Compound, Space group, System, Method, "d_min(Li–As), q = 0 [Å]", "Li off-site displacement, q = 0 [Å]", "d_min(Li–As), q = -1 [Å]", "Li off-site displacement, q = -1 [Å]", "d_min(Li–As), q = -2 [Å]", "Li off-site displacement, q = -2 [Å]"
CuAu-ordered GaAlAs2, P-4m2, "Li on Al's site, an ordered alloy", DD-RSH-CAM, 2.38, 0.02, 2.41, 0.00, 2.41, 0.02